Calculations on the tetragonal Bi<sub>3</sub>InTe<sub>4</sub>(100) surface (#139) (thickness t = 16.0 Å) with BEEF-vdW (remark: doubtful) yield a mean density of states in a window of roughly ±0.2 eV centred on E<sub>F</sub> of 0.526 states/eV per atom.

With r2SCAN meta-GGA, we obtain for the monoclinic IrSi(100) surface (#14) (thickness t = 4.2 Å) a mean density of states in a window of roughly ±0.2 eV centred on E<sub>F</sub> of 0.231 states/eV per atom.

Calculations on the orthorhombic Mo<sub>5</sub>V<sub>6</sub>Ti(010) surface (#65) (thickness t = 6.5 Å) with vdW-DF3-opt2 yield a mean density of states in a window of roughly ±0.2 eV centred on E<sub>F</sub> of 1.338 states/eV per atom.

With EV93, we obtain for the tetragonal ZnTi<sub>2</sub>Zr<sub>3</sub>(110) surface (#123) (thickness t = 6.4 Å) (remark: doubtful) a mean density of states in a window of roughly ±0.2 eV centred on E<sub>F</sub> of 1.476 states/eV per atom.

Calculations on the tetragonal Co<sub>8</sub>V(110) surface (#139) (thickness t = 20.9 Å) with DFT (PBEsol) (remark: doubtful) yield a mean density of states in a window of roughly ±0.2 eV centred on E<sub>F</sub> of 1.217 states/eV per atom, a spin polarization near the Fermi level of -60.74 % and a maximum local spin moment of 1.583 μ_B.

With DFT (PBEsol), we obtain for the (11-20) surface of Zr2PbC (P63/mmc) (8.4 Å film) a mean density of states in a window of roughly ±0.2 eV centred on E<sub>F</sub> of 0.520 states/eV per atom.

Calculations on the trigonal AlGa<sub>2</sub>Ni<sub>2</sub>(11-20) surface (#164) (thickness t = 4.0 Å) with HISS+SOC yield a mean density of states in a window of roughly ±0.2 eV centred on E<sub>F</sub> of 0.446 states/eV per atom.

Calculations on a film with its surfaces parallel to the (100) planes of AlCa<sub>2</sub>F<sub>8</sub> (approximately 13 Å thick, indexed in the ordered unit cell, with Ba on the outermost Ca sites) with r2SCAN meta-GGA (remark: doubtful: the cells may differ in a second way, such as a distortion that only some of them made, so their differences needn't come from the stated change) yield a mean density of states in a window of roughly ±0.2 eV centred on E<sub>F</sub> of 0.914 states/eV per atom.

With r2SCAN meta-GGA, we obtain for the orthorhombic CuY<sub>2</sub>Ge<sub>6</sub>(010) surface (#38) (thickness t = 8.0 Å) a mean density of states in a window of roughly ±0.2 eV centred on E<sub>F</sub> of 0.335 states/eV per atom.

With DFT (PBEsol), we obtain for the monoclinic NiHf<sub>2</sub>GeSi(010) surface (#12) (thickness t = 3.9 Å) a mean density of states in a window of roughly ±0.2 eV centred on E<sub>F</sub> of 0.821 states/eV per atom.

With HSE06 hybrid DFT, we obtain for the (010) surface of CsO3 (P21/c) (9.0 Å film) (remark: doubtful: the cell's symmetry or starting geometry may have kept it from a lower structure) a mean density of states in a window of roughly ±0.2 eV centred on E<sub>F</sub> of 0.463 states/eV per atom.

With DFT (PBEsol), we obtain for the (001) surface of V2TiO5 (Cmcm) (9.7 Å film) a mean density of states in a window of roughly ±0.2 eV centred on E<sub>F</sub> of 0.712 states/eV per atom and a spin polarization near the Fermi level of 99.37 %.